Simulation summary

compound	system	theory	remark	Gibbs free energy of activation ΔG‡ at 25 °C for the greatest climb from the reactants or any previously reached minimum [kJ mol⁻¹]
breaking of the Si-N bond by NH2O⁻(aq) in SiN_x modeled as the cluster Si(NH2)2F-NHSiH3	3 additional explicit water molecules, 1 M etchant, associative pathway, not the lowest path found	LC-ωPBE-D3(BJ)/SMD//B3LYP-D4	this method missed its lab check; ωB97M-V's Si-N barriers are far below those from measured etch rates	74.1
splitting of the silicon–oxygen bond in Si(OH)2F-OH by an F⁻ ion in water	3 additional explicit water molecules, 1 M etchant, associative pathway, not the lowest path found	PBE0-D3(BJ)/SMD//B3LYP-D4	this method missed its lab check	76.5